Simulation summary

K$_{2}$AgNbS$_{4}$ [Fddd] by DD-RSH-CAM with spin-orbit coupling → calculated excess of the least direct gap over the band gap by DD-RSH-CAM 0.00 eV
Ga$_{2}$HfO$_{5}$ [Cmcm] by r2SCAN → shear modulus 68 GPa, Young's modulus 179 GPa
Hf3Fe8Ga [R3m], (0001) surface by r2SCAN → surface energy 1.92 J/m2
ErCuGe [P6$_{3}$mc] by r2SCAN → energy of formation -0.77 eV/atom